## NaSrPaZrO6 [Pc]
hybrid DFT (HSE06) results
calculated least direct gap: 5.52 eV
calculated band gap with spin-orbit coupling: 5.14 eV